Computed values

| Crystal | System | Theory | Remark | Result |
|---|---|---|---|---|
| amorphous ternary oxide containing gallium and zinc in a mole ratio of 1 to 2 | Zn atom (bonded to 3 O; to 4 O without the defect; 2.22 Å from the defect) at an O vacancy (charge 0; the missing O was bonded to 4 Zn; nearest metals Zn at 1.5 Å, Zn at 1.6 Å, Zn at 1.9 Å, Zn at 2.2 Å and Zn at 3.1 Å) | HSE06 on r²SCAN geometries | such values missed their lab check; a learned potential made the glass | quadrupole coupling C_Q of ⁶⁷Zn 37.6 MHz |
| amorphous In-Zn oxide (In:Zn = 1:3) | Zn atom (bonded to 5 O; to 4 O without the defect; 3.95 Å from the defect) at an O vacancy holding one H (charge +1; as H on metal; the missing O was bonded to 1 In and 3 Zn; nearest metals In at 1.8 Å, Zn at 2.1 Å, Zn at 2.2 Å, Zn at 2.2 Å and In at 3.3 Å) | HSE06 on r²SCAN geometries | such values missed their lab check; a learned potential made the glass | quadrupole coupling C_Q of ⁶⁷Zn -21.9 MHz |
| amorphous ternary oxide containing indium and zinc in a mole ratio of 1 to 5 | Zn atom (bonded to 4 O; 3.74 Å from the defect) at interstitial H (charge +1; as a hydroxyl; nearest metals Zn at 2.3 Å, Zn at 2.4 Å, Zn at 2.5 Å, Zn at 2.6 Å and Zn at 3.1 Å) | HSE06 on r²SCAN geometries | such values missed their lab check; a learned potential made the glass | quadrupole coupling C_Q of ⁶⁷Zn 15.9 MHz |
| amorphous oxide with a metal composition of In:Ga:Zn = 2:1:2 | Zn atom (bonded to 4 O; 3.26 Å from the defect) at an O vacancy holding one H (charge +1; as H on metal; the missing O was bonded to 1 Ga and 3 Zn; nearest metals Zn at 2.0 Å, Zn at 2.2 Å, Ga at 2.3 Å, Zn at 2.7 Å and Zn at 3.3 Å) | DFT (r2SCAN) | such values missed their lab check; a learned potential made the glass | quadrupole coupling C_Q of ⁶⁷Zn -14.1 MHz; field-gradient asymmetry η 0.41 |
| amorphous ternary oxide containing gallium and zinc in a mole ratio of 1 to 5 | Zn atom (bonded to 4 O and 1 H; to 5 O without the defect; 1.80 Å from the defect) at interstitial H (charge -1; as H on metal; nearest metals Zn at 1.7 Å, Zn at 1.8 Å, Zn at 2.9 Å, Zn at 3.0 Å and Ga at 3.1 Å) | LAK on r²SCAN geometries | such values missed their lab check; a learned potential made the glass; usually not the lowest form at this charge | quadrupole coupling C_Q of ⁶⁷Zn -22.4 MHz |
| amorphous InGaZnO4 of low density (5.24 g/cm³) | Zn atom (bonded to 3 O; to 4 O without the defect; 1.80 Å from the defect) at an O vacancy with one H 2.5 Å away (charge -1; as H on metal; the missing O was bonded to 2 In and 2 Zn; the metals nearest to the vacant site are In at 1.7 Å, Zn at 1.8 Å, In at 2.1 Å, Zn at 2.3 Å and Ga at 3.4 Å) | HSE06 on r²SCAN geometries | such values missed their lab check; a learned potential made the glass; it may ionize in a larger cell; metals trap two of the electrons, and in HSE06 such forms are almost never as stable as charge +1; the sign means little, as η is near 1 | quadrupole coupling C_Q of ⁶⁷Zn 27.0 MHz |
| amorphous In-Zn oxide (In:Zn = 1:2) | Zn atom (bonded to 4 O; 3.88 Å from the defect) at interstitial H (charge -1; as H on metal; nearest metals In at 1.8 Å, Zn at 1.9 Å, Zn at 2.1 Å, In at 2.9 Å and In at 2.9 Å) | HSE06 on r²SCAN geometries | such values missed their lab check; a learned potential made the glass; usually not the lowest form at this charge | quadrupole coupling C_Q of ⁶⁷Zn 22.7 MHz |
| amorphous ternary oxide containing gallium and zinc in a mole ratio of 1 to 1 | Zn atom (bonded to 4 O at 1.89 to 2.07 Å), defect-free, quenched sample 7 | HSE06 on r²SCAN geometries | such values missed their lab check; a learned potential made the glass | quadrupole coupling C_Q of ⁶⁷Zn 24.2 MHz |
| amorphous oxide with a metal composition of In:Ga:Zn = 3:1:1 | Zn atom (bonded to 4 O; 3.75 Å from the defect) at an O vacancy (charge 0; the missing O was bonded to 1 In and 2 Ga; nearest metals In at 1.4 Å, Ga at 1.8 Å, Ga at 2.3 Å, In at 3.5 Å and In at 3.5 Å) | DFT (r2SCAN) | such values missed their lab check; a learned potential made the glass; it may ionize in a larger cell | quadrupole coupling C_Q of ⁶⁷Zn 20.3 MHz; field-gradient asymmetry η 0.52 |
| amorphous oxide with a metal composition of In:Ga:Zn = 1:3:6 | Zn atom (bonded to 4 O; 3.68 Å from the defect) (the lower in coupling of 2 such) at an O vacancy with one H 4.2 Å away (charge -1; as H on metal; the missing O was bonded to 1 Ga and 3 Zn; the metals nearest to the vacant site are Zn at 1.4 Å, Zn at 1.4 Å, Zn at 1.6 Å, Zn at 3.4 Å and Zn at 3.4 Å) | DFT (r2SCAN) | such values missed their lab check; a learned potential made the glass; metals trap two of the electrons, and in HSE06 such forms are almost never as stable as charge +1 | quadrupole coupling C_Q of ⁶⁷Zn 19.5 MHz; field-gradient asymmetry η 0.34 |
| amorphous ternary oxide containing indium and zinc in a mole ratio of 2 to 1 | Zn atom (bonded to 4 O; 3.29 Å from the defect) at interstitial H (charge +1; as a hydroxyl; nearest metals In at 2.6 Å, In at 2.7 Å, In at 3.0 Å, In at 3.1 Å and In at 3.1 Å) | DFT (r2SCAN) | such values missed their lab check; a learned potential made the glass; includes a lasting rearrangement of the glass | quadrupole coupling C_Q of ⁶⁷Zn -32.3 MHz; field-gradient asymmetry η 0.67 |
| amorphous ternary oxide containing gallium and zinc in a mole ratio of 5 to 1 | Zn atom (bonded to 5 O; 3.09 Å from the defect) at interstitial H (charge +1; as a hydroxyl; nearest metals Ga at 2.5 Å, Ga at 2.5 Å, Ga at 2.8 Å, Zn at 3.1 Å and Zn at 3.3 Å) | HSE06 on r²SCAN geometries | such values missed their lab check; a learned potential made the glass | quadrupole coupling C_Q of ⁶⁷Zn 31.2 MHz |
| amorphous oxide with a metal composition of In:Ga:Zn = 2:1:3 | Zn atom (bonded to 4 O; 2.91 Å from the defect) at interstitial H (charge +1; as a hydroxyl; nearest metals In at 2.5 Å, In at 2.7 Å, In at 2.8 Å, Zn at 2.9 Å and Zn at 3.1 Å) | DFT (r2SCAN) | such values missed their lab check; a learned potential made the glass | quadrupole coupling C_Q of ⁶⁷Zn 32.1 MHz; field-gradient asymmetry η 0.22 |
| amorphous oxide with a metal composition of In:Ga:Zn = 5:1:6 | Zn atom (bonded to 4 O at 1.98 to 2.05 Å), defect-free, quenched sample 7 | DFT (r2SCAN) | such values missed their lab check; a learned potential made the glass; the sign means little, as η is near 1 | quadrupole coupling C_Q of ⁶⁷Zn 13.7 MHz; field-gradient asymmetry η 0.92 |